Simulation summary

SiO2 film on the Si(001) substrate, added In atom (bonded to 1 H at 1.98 Å and 3 Si at 2.50 to 2.53 Å; 3.9 Å into the Si from the interface) at In on Si's site with added H (charge 0; 3.2 Å into the Si from the interface) in a stack by HSE06 ΔSCF (remark: atoms' shifts narrowly missed their lab check; one small model of the interface) => difference of the In 3d binding energy from that of gaseous InCl3 (the solid's counted from the valence band maximum of Si, and the gas's from the vacuum level) -9.72 eV
amorphous In-Zn oxide (In:Zn = 2:1), mean spectrum of 8 random O atoms, defect-free, quenched sample 2, 1 eV broadening, energy scale calibrated to ZnO's measured peak by LAK with a full core hole on r2SCAN geometries (remark: not checked against measurements; a learned potential made the glass) => σ_peak (O K-edge absorption, 1st of 2 peaks) 0.93 Mb, σ_abs at O K-edge peak 2 of 2 0.63 Mb
hydroxylated monoclinic ZrO2(001), with 7.5 bridging OH per nm², surface O atom (bonded to H and 2 Zr, and to Hf of the adsorbate; 0.2 Å above the adsorbate-free surface's top heavy atom) beside the adsorbed product of the step O-Hf(NEtMe)3* + H2O → O-Hf(NEtMe)2(OH)* + HNEtMe (earlier: Hf(NEtMe)4 binds at O-H and loses NEtMe as HNEtMe), coverage 0.93 per nm² by r2SCAN ΔSCF on r2SCAN+rVV10 geometries (remark: its lab check passed, but had no case like this; the product may have lower forms) => O 1s BE (vs. E_vac of the adsorbate-free surface, one-point calibration to experiment) 537.11 eV, O 1s core-level shift with respect to the substrate line 2.09 eV, O 1s BE shift from the substrate line (initial-state part only) 1.02 eV, final-state component of the O 1s CLS (referenced to the substrate line) 1.07 eV
α-cristobalite SiO2(101) with 4.9 single silanols per nm², band of the bend of OH bonded to Hf and Si (mixed with the Si-O stretch of OH bonded to Si; bend of OH bonded to Si; 2 modes per cell) at the reacting site before the step Hf-O-H* + Zr(NMe2)4 → Hf-O-Zr(NMe2)3* + HNMe2 (earlier: HfCl4 binds at O-H and loses Cl as HCl, then H2O replaces the grafted group's Cl with OH, releasing HCl (three times)), 1.6 nm² cell by rev-vdW-DF2 (remark: such values missed their lab check in r2SCAN+rVV10) => mean harmonic wavenumber weighted by IR intensity 981 cm⁻¹
amorphous InGaZnO4 of low density (4.75 g/cm³), metal atom (of those within 4 Å) whose 1s level changes most at an O vacancy (charge +2) by LAK ΔSCF on r2SCAN geometries (remark: not checked against measurements; a learned potential made the glass; without the cell's charged background, about 0.2 eV higher per unit of positive charge; some sites include a lasting rearrangement of the glass) => site-averaged Zn 2p CLS in 3-fold oxygen coordination (10 sites, site BE minus mean Zn BE in the defect-free film) 0.82 eV, site-averaged Zn 2p CLS in 4-fold oxygen coordination (4 sites, site BE minus mean Zn BE in the defect-free film) 0.12 eV
B1 magnesium monoxide, N–Ti defect pair (N_O–Ti_Mg), charge 0, spin 1/2, about C4v symmetry, nucleus: Ti with 1 N at 1.89 Å and 5 O at 2.13 to 2.20 Å, part of the defect and with the most spin by PBEsol on HSE06 geometries (remark: transition-metal guests' couplings missed their lab check; the orbital term is left out, and may be large) => ⁴⁷Ti anisotropic hyperfine coupling b (A∥ = a + 2b) 15.2 MHz
amorphous gallium zinc oxide with an atomic Ga:Zn ratio of 1:1, metal with a share of the trapped electrons at an O vacancy holding one H (charge -1; with two electrons trapped on metals) by HSE06 on r2SCAN geometries (remark: such values missed their lab check; a learned potential made the glass; some sites may ionize in a larger cell; some sites aren't minima in HSE06; some sites include a lasting rearrangement of the glass) => site-averaged magnitude of the ⁶⁷Zn NMR quadrupolar coupling C_Q (23 such Zn sites) 29.3 MHz, minimum magnitude of the ⁶⁷Zn quadrupolar coupling constant C_Q over 23 sites where that atom is Zn 15.0 MHz, maximum magnitude of the ⁶⁷Zn quadrupolar coupling constant C_Q over 23 sites where that atom is Zn 56.6 MHz, variability (1 SD) in the magnitude of the ⁶⁷Zn QCC (C_Q) across 23 Zn-occupied sites 10.8 MHz, average of abs(C_Q) for zinc-67 over the 4 sites where it is bound to 2 O 46.0 MHz, average of abs(C_Q) for zinc-67 over the 18 sites where it is bound to 3 O 25.0 MHz
Si-N cleavage reaction in silicon nitride wet etching by aqueous OH⁻ (model cluster Si(OH)3-NHSi(NH2)3), extra explicit waters: 3, etchant: 1 M, mechanism: associative by r2SCAN-D4/SMD//B3LYP-D4 (remark: this method missed its lab check) => Gibbs energy ΔG of the post-reactive complex relative to the reactants at infinite separation (25 °C) -46.6 kJ mol⁻¹
gas-phase reaction La(OMe)3 + NH3 → La(NH2)(OMe)2 + MeOH by transition-state theory on r2SCAN-D4//ωB97M-V (remark: not checked against measurements; the saddle lies below the separated products; the reactants first form a complex; the barrier from the reactants' complex may be much higher) => common logarithm of the pseudo-unimolecular rate constant in s⁻¹ at 300 °C with the co-reactant at 100 Pa -0.2
gas-phase dissociative ionization e⁻ + SnH2(NMe2)2 → SnH2(NMe2) + NMe2⁺ (rearranged) + 2 e⁻ by B2GP-PLYP-D3(BJ)//ωB97X-D3(BJ) (remark: not checked against measurements) => thermodynamic energy threshold E_thr at 0 K 8.22 eV
OOH adsorbed on Ru(0001) precovered with 11.8 O per nm², 1.02 nm² cell by rev-vdW-DF2 (remark: an adsorbed state may be short-lived) => shortest interfacial O–Ru bond, adsorbate O to surface Ru 2.08 angstrom, adsorbate O–O bond length 1.50 angstrom, internal O-H bond length of the adsorbate 0.98 angstrom
β-Ga2O3 in C2/m, Ca on Ga's site next to Ge on Ga's site, charge +1, spin 1/2, on the Ga site with 4 O at a mean 1.84 Å and the Ga site with 6 O at a mean 2.00 Å, about C1 symmetry, nucleus: Ca with 6 O at 2.18 to 2.31 Å, part of the defect, 2.31 Å from the atom with the most spin by DD-PBE0 on HSE06 geometries (remark: the isotropic part lacks core polarization) => ⁴³Ca Fermi contact coupling 2.27 MHz, anisotropic ⁴³Ca hyperfine constant b (A∥ = a + 2b) -0.38 MHz
amorphous indium zinc oxide with an atomic In:Zn ratio of 5:1, O atom (bonded to 3 In at 2.03 to 2.12 Å), pristine, quenched model 7 by r2SCAN with semicore states (remark: such values missed their lab check; a learned potential made the glass) => ¹⁷O quadrupole coupling constant (C_Q) 4.77 MHz
reaction Hf(NH2)CpCl2* → Hf(NH2)CpCl* + Cl* on Hf/N-terminated HfN(100) by rev-vdW-DF2 (remark: this method puts whole depositions too far uphill) => reaction energy at infinite separation of the adsorbed species 0.13 eV
amorphous In-Zn oxide (In:Zn = 1:5), Zn atom (bonded to 4 O; 3.47 Å from the defect) at interstitial H (charge -1; as H on metal; nearest metals Zn at 1.7 Å, In at 1.9 Å, In at 2.8 Å, Zn at 2.8 Å and Zn at 2.9 Å) by LAK on r2SCAN geometries (remark: such values missed their lab check; a learned potential made the glass; usually not the lowest form at this charge) => electric quadrupole interaction constant C_Q(⁶⁷Zn) 27.0 MHz
amorphous mixed oxide of indium, gallium and zinc in the atomic proportions 1:4:1, Ga atom (neighbours O at 1.82, 1.84, 1.96, 2.07 and 2.26 Å; nearest metal Zn at 2.97 Å; 2.34 Å from the defect) at interstitial H (charge +1; as a hydroxyl; nearest metals Ga at 2.3 Å, Zn at 2.4 Å, Zn at 2.4 Å, Ga at 2.7 Å and Ga at 3.0 Å) by LAK ΔSCF on r2SCAN geometries (remark: not checked against measurements; a learned potential made the glass; without the cell's charged background, about 0.2 eV higher per unit of positive charge) => Ga 2p binding energy relative to the average for gallium in the defect-free film 0.40 eV